Simulation summary

1. YPdZn [P-62m]: DFT-r2SCAN density 7.40 g/cm^3, energy relative to competing phases 13 meV per atom, cohesive energy Ec 3.99 eV atom⁻¹, density of states at the Fermi level 0.73 per eV per atom
2. tetragonal Ga2SiO5(001) [I41/amd]: DFT-r2SCAN surface energy σ 1.06 J/m2
3. monoclinic Cr3Te2S2 [C2/m]: DFT-r2SCAN density 5.23 g/cm^3, energy relative to competing phases 14 meV per atom, cohesive energy Ec 3.71 eV atom⁻¹, density of states at the Fermi level 0.31 per eV per atom
4. monoclinic Nb5Se2S2 [C2/m]: DFT-r2SCAN resistivity ρ at 300 K 101.2 micro-ohm cm
5. tetragonal Nb4CrSi3 [I4/mcm]: DFT-r2SCAN formation energy per atom -0.64 eV atom⁻¹
6. rhombohedral V3Cr3Si2 [R32]: DFT-r2SCAN shear modulus 151 GPa, Young modulus 375 GPa
7. cubic pyrochlore yttrium digermanate: an optimally tuned hybrid (PBE-based, with a spin-orbit correction) calculated direct–fundamental bandgap difference (optimally tuned hybrid functional) 0.10 eV
8. tetragonal Mg2MnF6 [P42/mnm], temperature: 300: Boltzmann equation in r2SCAN average frequency-normalised phonon broadening at 300 K at the r2SCAN level 1.8 %, ratio of coherence conductivity κc to total lattice thermal conductivity κL at 300 K (BTE with the r2SCAN functional) 7.74 %
9. monoclinic Cu2ZnSiTe2S2 [C2], temperature: 300, mass of: Te, mass: 32.1: Boltzmann equation in r2SCAN, with Te's mass set to 32.1 orientation-averaged phonon thermal conductivity at 300 K from the Boltzmann transport equation using r²SCAN and a modified mass for one element 6.30 W/m·K, phonon thermal conductivity κph in the highest-κ direction at 300 K, from the Boltzmann equation with r2SCAN and a modified mass for one element 6.58 W/m·K, lowest directional κL at 300 K (r2SCAN, phonon BTE, mass of one element altered) 6.09 W/m·K, κ_lat anisotropy ratio (max/min) at 300 K from the r2SCAN phonon BTE with mass substitution on a single element 1.08, mean phonon thermal conductivity of the isotopically pure crystal at 300 K from the Boltzmann transport equation in r2SCAN, with the mass of one element altered 6.37 W/m·K, mean phonon Γ/ω at 300 K (r2SCAN BTE, atomic mass of one species altered) 2.72 %
10. Na2Mg(CO3)2 [R-3]: rev-vdW-DF2 density 2.73 g/cm^3, energy relative to competing phases -8 meV per atom; vs experimental value: density = 2.729 g/cm³ (288 K)
11. monoclinic Ba2Ag2Sn(101) [C2/c]: r2SCAN+rVV10 WF 2.71 eV
12. tetragonal ordered Mg0.25Cd0.75S [I-42m]: r2SCAN+rVV10 formation energy per atom -1.00 eV atom⁻¹